Simulation summary

VAu3 (P4/nmm), (110) surface, 8.8 Å film by DFT-PBEsol → specific surface energy 1.41 J m⁻²
orthorhombic Fe₂HfSi₂(010) slab (Pbcm), 3.5 Å film by PBEsol+SOC → specific surface energy 2.63 J m⁻²
monoclinic Ti₂TaMo₆(010) slab (C2/m), 6.6 Å film by DFT-r2SCAN → specific surface energy 2.98 J m⁻²
Mg2Ir2Al (Immm), (010) surface, 5.6 Å film by PET-MAD-S 1.6 (machine-learned potential) → specific surface energy 2.16 J m⁻²
Sc3Pd2In3 (P-62m), (10-10) surface, 19.2 Å film by r2SCAN+rVV10+SOC (remark: doubtful: it includes the strain energy of another functional's geometry) → specific surface energy 1.75 J m⁻²
tetragonal CaCl₂(101) slab, 3.5 Å film by vdW-DF → specific surface energy 0.43 J m⁻²
trigonal Pt₂AuTe₃(0001) slab (P3̄m1), 10.2 Å film by DFT-HSE06 (remark: doubtful: it includes the strain energy of another functional's geometry) → specific surface energy 0.17 J m⁻²
GaAlBAs3 (Imm2), (100) surface, 3.8 Å film by r2SCAN+D3(BJ) → specific surface energy 0.75 J m⁻²